Calculated properties

crystal & space group & system & method & remark & result \\
\hline
corundum (Al2O3) & - & V_O–Y_Al pair, lowest-energy structure taken separately for each charge & hybrid DFT (HSE06) & not checked against measurements & defect relaxation volume for q = 0 9.4 Å^3; formation energy sensitivity to equibiaxial tensile strain in the (001) plane for the defect with charge 0, ∂E_form/∂ε -332 meV/%; lowest slope of formation energy vs. tensile strain among defect orientations, uniaxial stress along [100], charge 0 -122 meV/%; rate of change of the formation energy with uniaxial-stress tensile strain along [100], q = 0, highest value over orientations -111 meV/% \\
GaN (gallium nitride) & - & Zn_Ga–Mg_Ga pair, lowest-energy structure taken separately for each charge & DD-r2SCAN & the pair may not be bound; not checked against measurements & trace of the relaxation volume tensor for q = -2, EF at the VBM 5.6 Å^3; relaxation volume in charge state -2 with the Fermi level at the conduction band minimum -6.4 Å^3; dΔE_f/dε for (001) in-plane biaxial strain (positive in tension), q = -2, εF = 0 at the VBM -71 meV/%; dE_f/dε for uniaxial stress ∥ [100] (ε > 0 in tension, q = -2, EF = E_VBM, min. over orientations) -25 meV/%; max. dE_f/dε over orientations (uniaxial stress ∥ [100], tensile ε > 0, q = -2, EF = E_VBM) -23 meV/% \\
4H-SiC & P63mc, #186 & S_C–O_C pair, lowest-energy structure taken separately for each charge & DFT (r2SCAN) & not checked against measurements & trace of the relaxation volume tensor for q = +1, EF at the VBM 11.8 Å^3; relaxation volume in charge state +1 with the Fermi level at the conduction band minimum 12.2 Å^3; dΔE_f/dε for (001) in-plane biaxial strain (positive in tension), q = +1, εF = 0 at the VBM -354 meV/%; dE_f/dε for uniaxial stress ∥ [100] (ε > 0 in tension, q = +1, EF = E_VBM, min. over orientations) -255 meV/%; max. dE_f/dε over orientations (uniaxial stress ∥ [100], tensile ε > 0, q = +1, EF = E_VBM) -62 meV/% \\